DFT results

## Sn3Ge2Pb [I-4m2, tetragonal]
SevenNet-0 (machine-learned potential) results
remark: without LO-TO splitting
highest zone-center phonon frequency: 183 cm-1

## Ca2BrCl7 [P1]
optB88-vdW results
hole mass (harmonic mean over directions): 2.349 m_e
energy of mixing from CaCl4 and CaBr4 in the P-1 structure: 10.93 meV/atom